Computed values

Formula & Space group & Case & Method & Remark & Result \\
\hline
Ru & P63/mmc & cleavage through a sheet of Cr on Ru sites in the (0001) plane, Cr areal density 3.95 nm⁻², i.e. 1 per 4 in-plane primitive cells, uncharged cell, interlayer spacing 2.13 Å at the cut & RPBE on rescaled r²SCAN geometries & not checked against measurements; may be of another magnetic state & change in work of separation per Cr solute atom vs. the undoped crystal, without surface relaxation 0.00 eV; maximum traction under rigid separation (estimated at the r2SCAN peak-traction opening) 34.1 GPa; relative change in peak traction compared with the pure crystal, estimated at the r2SCAN peak opening -2.4 % \\
amorphous In-Zn oxide (In:Zn = 2:1) & - & Zn atom (bonded to 4 O; 3.17 Å from the defect) at an O vacancy holding two H (charge +2; as one H on metal and a hydroxyl; the missing O was bonded to 4 In; nearest metals In at 2.1 Å, In at 2.3 Å, In at 2.3 Å, In at 2.7 Å and Zn at 3.7 Å) & DFT (r2SCAN) & such values missed their lab check; a learned potential made the glass & nuclear quadrupole coupling constant C_Q of ⁶⁷Zn 27.4 MHz; η (EFG) 0.76 \\
W & Pm-3n & vacancy-mediated migration of Ge, on the W sublattice, in a pair with one W vacancy & RPBE on r²SCAN geometries & the same calculation in r2SCAN missed its lab check on differences between solutes & Q with thermal equilibrium vacancies 5.74 eV; Q at fixed vacancy concentration 2.28 eV \\
the reaction Ni(EtCp)2* → Ni(EtCp)* + (EtCp)* on Al/Ni-terminated NiAl(110) precovered with 12.2 Al per nm² & - & 1.64 nm² cell & RPBE//rev-vdW-DF2 & DFT didn't follow the whole path & ETS − EIS, with the adsorbed reactant as initial state 0.99 eV; transition-state level on the energy profile, with the gas-phase reactant as zero 0.89 eV \\